First-principles data

crystal; system; theory; remark; E(heaped or upright) − E(flat-lying) [eV]
supported cluster of 4 bismuth atoms on bare β-Si3N4(0001); no reaction with the surface; r2SCAN+rVV10; "this method missed its lab check; the surface is metastable, as it has a lower form"; -0.64
Nb_4 cluster on α-cristobalite SiO2(101) with 4.9 single silanols per nm²; no reaction with the surface; rev-vdW-DF2; "the same calculation in r2SCAN+rVV10 missed its lab check; may include a change of the surface itself; rests on an intact structure that is metastable against reacting with the surface; a lower structure may have been missed; the heaped form may be barely stable, or a saddle"; 0.43
Mg_6 on clean ZrN(100); no reaction with the surface; RPBE; "the same calculation in r2SCAN+rVV10 missed its lab check; a larger cell may hold a lower, longer shape; the program warned about an electronic state"; 0.93
Pd_n (n = 6) on bare rutile-phase TiO2(110); no reaction with the surface; PBEsol; "the same calculation in r2SCAN+rVV10 missed its lab check; depends on the slab's thickness"; -0.72
a 6-atom Zn cluster on bare tetragonal W2N(001), of the β-Mo2N type; unreacted with the surface; PBEsol; "the same calculation in r2SCAN+rVV10 missed its lab check; the surface is metastable, as it has a lower form"; 1.06
Cu_5 on clean IrO2(110); no reaction with the surface; RPBE; "the same calculation in r2SCAN+rVV10 missed its lab check; may include a change of the surface itself; the thin slab distorts"; -0.52
cluster of 5 In atoms on Si(111) with each top Si atom bonded to one CH3; no reaction with the surface; r2SCAN+rVV10; "this method missed its lab check; the flat form isn't level"; -0.07
4-atom Re cluster on a single sheet of h-BN; no reaction with the surface; r2SCAN+rVV10; "this method missed its lab check; the flat form isn't level"; 0.19